With r²SCAN, we obtain for an undercoordinated Si atom with three C neighbours near the interface of 4H-SiC/SiO2 on the polar faces of the 4H-SiC (0.8 Å into the 4H-SiC from interface 1, the Si face, (0001), of 4H-SiC against SiO2, total charge 0, reaction: Si• + NH3 → Si-NH2 + H) (remark: one path at one site in one model; an end point may not be fully relaxed; more than one step, with one saddle converged; not checked against measurements) a transition-state energy, E_TS, with the bare neutral dangling bond and NH3 in the gas phase as the energy zero of 2.34 eV.
Calculations on an O3≡Ge• dangling bond near the GeO2/Ge(001) interface (3.7 Å into the amorphous GeO2 from interface 2, total charge 0, reaction: Ge• + NH3 → Ge-NH2 + H) with RPBE (remark: one path at one site in one model; the bonds that change differ from those named; an end point may not be fully relaxed; no saddle lies above both ends; not checked against measurements) yield a transition-state energy, E_TS, with the bare neutral dangling bond and NH3 in the gas phase as the energy zero of 2.27 eV.
Calculations on a Si dangling bond (two O neighbors and one Si neighbor) near the interface between SiO2 and Si0.75Ge0.25(110) pseudomorphically strained to Si (1.4 Å into the amorphous SiO2 from interface 1, total charge 0, reaction: Si• + NH3 → Si-NH2 + H) with r²SCAN (remark: one path at one site in one model; the released atom ends up bonded, not free; an end point may not be fully relaxed; more than one step, with one saddle converged; not checked against measurements) yield a transition-state energy, E_TS, with the bare neutral dangling bond and NH3 in the gas phase as the energy zero of 0.42 eV.
Calculations on a Si dangling bond back-bonded to three O atoms near the Si(001)/SiO2 interface, model 3 (3.6 Å into the amorphous SiO2 from interface 2, total charge 0, reaction: Si• + NH3 → Si-NH2 + H) with r2SCAN+rVV10 (remark: one path at one site in one model; the bonds that change differ from those named; not checked against measurements) yield a transition-state energy, E_TS, with the bare neutral dangling bond and NH3 in the gas phase as the energy zero of -0.17 eV.